Simulation summary

hydroxylated β-Ga2O3(010), with 5.8 terminal OH and 5.8 bridging OH per nm², etch step *Ga + *OH + HCl(g) + H2O(g) → *Ga-Cl + H2O(g) + H2O(g) (HCl turning OH into H2O, with H2O as the proton's relay), 1.37 nm² cell
functional: HSE06-D3(BJ)//r2SCAN+rVV10
remark: not checked against measurements; a better way to the gas may need less
ΔE for desorbing both volatile reaction products: 1.88 eV

(10-10) face of α-quartz SiO2 carrying 7.6 vicinal silanol groups per nm², etch step (*O)SiF3 + HF(g) + NH3(g) → *OH + NH3(g) + SiF4(g) (HF breaking the last Si-O back bond, with NH3 as the proton's relay; once the site has reacted with 2 HF), 1.31 nm² surface cell
functional: RPBE//r2SCAN+rVV10
remark: not checked against measurements; a better way to the gas may need less
ΔE for desorbing both volatile reaction products: 0.15 eV